Calculated properties

With DFT-r2SCAN, we obtain for A15 W (uniaxial [110] strain of -1%) a density of 18.91 g/cm³, a mean distance to the nearest neighbour of 2.596 Å, a shortest distance from W to its first shell of neighbours of 2.524 Å, a longest distance from W to its first shell of neighbours of 3.109 Å and a mean transverse strain of 0.330 %. Measurements on unstrained W (β (A15, Cr3Si type), Pm-3n) find a density of 19.1 g/cm³ (pycnometric).
With DFT-r2SCAN, we obtain for orthorhombic Ba3GeBr2 (space group Immm) a density of 4.515 g/cm³, a mean distance to the nearest neighbour of 3.308 Å, a lattice constant a of 4.862 Å, a lattice constant b of 6.706 Å, a lattice constant c of 14.54 Å and a mean distance from the Ge site to its 6 nearest neighbours of 3.287 Å.
Calculations on rhombohedral thallium rubidium tin oxide (TlRbSn2O3) (space group R-3m) (lattice parameters set to CsRbSn2O3 values) with DFT-HSE06 yield a theoretical smallest direct gap of 2.333 eV and a median energy of the optical transitions of 4.835 eV.
Calculations on hexagonal AuCu5 intermetallic (space group P-62m) with DFT-PBEsol yield a density of states within about 0.2 eV of the Fermi level of 0.315 states/eV per atom.